Simulation summary

La2Ni6Al (P-3m1) by DFT-r2SCAN => L* value 80, CIE 1976 a* coordinate -1, colour coordinate b* 7, C* (CIELAB color) 7
MnRu₃Ir₁₂ (P4/mmm, #123), 193Ir Mössbauer spectrum by DFT-r2SCAN => average Mössbauer isomer shift (IS) referenced to iridium metal 0.41 mm/s